DFT results

[DFT (r2SCAN)] intermetallic Hf3Zn4Al2 in No. 12: ratio of absorption cross-section to particle volume for a small sphere suspended in water at wavelengths of 400 to 700 nm = 14 μm²/μm³, ratio of absorption cross-section to particle volume for a small sphere suspended in water at wavelengths of 700 to 1350 nm = 5.6 μm²/μm³
[DFT (r2SCAN)] intermetallic Hf3Pd in No. 63: ratio of absorption cross-section to particle volume for a small sphere suspended in water at wavelengths of 400 to 700 nm = 14 μm²/μm³, ratio of absorption cross-section to particle volume for a small sphere suspended in water at wavelengths of 700 to 1350 nm = 4.1 μm²/μm³
[DFT (r2SCAN)] intermetallic MgHf2Nb in No. 123: ratio of absorption cross-section to particle volume for a small sphere suspended in water at wavelengths of 400 to 700 nm = 15 μm²/μm³, ratio of absorption cross-section to particle volume for a small sphere suspended in water at wavelengths of 700 to 1350 nm = 6.0 μm²/μm³
[DFT (r2SCAN)] intermetallic Mg4Zn3Ga4 in No. 10: ratio of absorption cross-section to particle volume for a small sphere suspended in water at wavelengths of 400 to 700 nm = 9.2 μm²/μm³, ratio of absorption cross-section to particle volume for a small sphere suspended in water at wavelengths of 700 to 1350 nm = 2.1 μm²/μm³
[DFT (r2SCAN)] Pt3AgGa2 in P4/mmm: ratio of absorption cross-section to particle volume for a small sphere suspended in water at wavelengths of 400 to 700 nm = 18 μm²/μm³, ratio of absorption cross-section to particle volume for a small sphere suspended in water at wavelengths of 700 to 1350 nm = 5.8 μm²/μm³
[DFT (r2SCAN)] Nb4AlSb2 (niobium aluminum antimonide) in No. 140: ratio of absorption cross-section to particle volume for a small sphere suspended in water at wavelengths of 400 to 700 nm = 11 μm²/μm³, ratio of absorption cross-section to particle volume for a small sphere suspended in water at wavelengths of 700 to 1350 nm = 3.7 μm²/μm³
[r2SCAN+rVV10] Y2FeB (yttrium iron boride) in No. 160: ratio of absorption cross-section to particle volume for a small sphere suspended in water at wavelengths of 400 to 700 nm = 21 μm²/μm³, ratio of absorption cross-section to particle volume for a small sphere suspended in water at wavelengths of 700 to 1350 nm = 5.3 μm²/μm³
[DFT (r2SCAN)] CaPtGe2 (calcium platinum germanide) in No. 63: ratio of absorption cross-section to particle volume for a small sphere suspended in water at wavelengths of 400 to 700 nm = 19 μm²/μm³, ratio of absorption cross-section to particle volume for a small sphere suspended in water at wavelengths of 700 to 1350 nm = 9.1 μm²/μm³
[DFT (r2SCAN)] V3Fe5 in Im-3m: ratio of absorption cross-section to particle volume for a small sphere suspended in water at wavelengths of 400 to 700 nm = 10 μm²/μm³, ratio of absorption cross-section to particle volume for a small sphere suspended in water at wavelengths of 700 to 1350 nm = 4.4 μm²/μm³
[DFT (r2SCAN)] Ca2Pt3Ge5 (calcium platinum germanide) in No. 72: ratio of absorption cross-section to particle volume for a small sphere suspended in water at wavelengths of 400 to 700 nm = 18 μm²/μm³, ratio of absorption cross-section to particle volume for a small sphere suspended in water at wavelengths of 700 to 1350 nm = 5.5 μm²/μm³
[r2SCAN+rVV10] GeAsTe3 in No. 11: ratio of absorption cross-section to particle volume for a small sphere suspended in water at wavelengths of 400 to 700 nm = 8.4 μm²/μm³, ratio of absorption cross-section to particle volume for a small sphere suspended in water at wavelengths of 700 to 1350 nm = 3.2 μm²/μm³
[DFT (r2SCAN)] HfZrC (hafnium zirconium carbide) in No. 12: ratio of absorption cross-section to particle volume for a small sphere suspended in water at wavelengths of 400 to 700 nm = 15 μm²/μm³, ratio of absorption cross-section to particle volume for a small sphere suspended in water at wavelengths of 700 to 1350 nm = 8.8 μm²/μm³